compound; space group; case; method; remark; ¹⁷⁷Hf isotropic hyperfine parameter a_iso [MHz]; b(¹⁷⁷Hf) in A∥ = a + 2b [MHz]
monoclinic HfO₂; P2₁/c, No. 14; Cu on the Hf site (Cu_Hf), charge -2, spin 1/2, about C1 symmetry, nucleus: Hf with 7 O at 1.99 to 2.27 Å, 3.73 Å from the atom with the most spin; r2SCAN on HSE06 geometries; "hardly checked against measurements for such a metal; the isotropic part lacks core polarization"; 6.66; 0.74